Calculated properties

1. bare Ru(0001), surface Ru atom (bonded to 9 Ru, and to W of the adsorbate; 0.1 Å above the adsorbate-free surface's top heavy atom) beside reacted WCl5 (split into Cl3W (on Ru) and 2 × Cl (on Ru)), coverage 0.99 per nm²: PBEsol ΔSCF on r²SCAN+rVV10 geometries (remark: its lab check passed, but had no case like this; other products may be lower) Ru 3d5/2 XPS peak position on a Fermi-referenced binding-energy scale calibrated with one measured line 279.94 eV, Ru 3d5/2 relative binding energy (substrate line set to zero) -0.05 eV
2. bare (110) face of RuAl, surface Ru atom (bonded to 6 Al and 4 Ru, and to Si of the adsorbate; level with the adsorbate-free surface's top heavy atom) beside intact adsorbed Si(OEt)4, surface coverage 1.00 nm⁻²: RPBE ΔSCF on r²SCAN+rVV10 geometries (remark: its lab check passed, but had no case like this; its calibration, in a metal, may not carry over; at best metastable, as a reacted form is lower) Ru 3d5/2 XPS peak position on a Fermi-referenced binding-energy scale calibrated with one measured line 278.75 eV
3. bare W(110), Ru atom (in C8H10O2Ru; bonded to 6 C, and to 2 W of the surface) of reacted tricarbonyl(2,3-dimethylbutadiene)ruthenium (split into C8H10O2Ru (on W) and CO (on W)), coverage 0.88 per nm²: PBEsol ΔSCF on r²SCAN+rVV10 geometries (remark: its lab check passed, but had no case like this; its calibration, in a metal, may not carry over; other products may be lower; less sure for a transition metal in a compound) Ru 3d5/2 XPS peak position on a Fermi-referenced binding-energy scale calibrated with one measured line 280.30 eV
4. α-cristobalite SiO2(101) with 4.9 single silanols per nm², Ru atom (in C5H5Ru; bonded to 5 C, and to 2 O of the surface) of the adsorbed product of the step O-H* + RuCp2 → O-Ru(C5H5)* + CpH, coverage 0.61 per nm²: PBEsol ΔSCF on r²SCAN+rVV10 geometries (remark: its lab check passed, but had no case like this; its calibration, in a metal, may not carry over; the product may have lower forms; less sure for a transition metal in a compound) Ru 3d5/2 core-electron binding energy (CEBE) from the adsorbate-free substrate's vacuum level on a scale anchored to one measured line 286.29 eV